Computed values

3C-SiC [F-43m, cubic], V_Si, 1E20 defects/cc, defect charge +2, free-carrier scattering off by HSE06 (partly with r2SCAN force constants) + T-matrix and Boltzmann transport (remark: the same calculation in r2SCAN missed its lab check on dopants that give free carriers; the defect's scattering is probably a little low; may not be converged in the phonon mesh; the change in the bonds probably reaches beyond the atoms calculated; rough, as its electronic state depends on the k-points; a lower structure may have been missed; this charge state may not be the stable one) => lattice thermal conductivity κ_L at 300 K for a boundary mean free path of 20 nm 26.9 W m⁻¹ K⁻¹, lattice thermal conductivity κ_L at 300 K for a boundary mean free path of 100 nm 51.7 W m⁻¹ K⁻¹, lattice thermal conductivity κ_L at 300 K for a boundary mean free path of 1000 nm 82.1 W m⁻¹ K⁻¹